First-principles data

When Zn diffusion along the (11-24)[1-100] symmetric tilt grain boundary in hcp Ru is calculated with RPBE (remark: the same calculation in r2SCAN missed its lab check), the migration energy of the Zn–vacancy pair on Ru sites along [1-100] is 1.58 eV, the migration energy of the Zn–vacancy pair on Ru sites along [22-4-3] is 1.62 eV, the migration energy of the Zn interstitial or interstitialcy along [1-100] is 1.97 eV and the migration energy of the Zn interstitial or interstitialcy along [22-4-3] is 1.67 eV.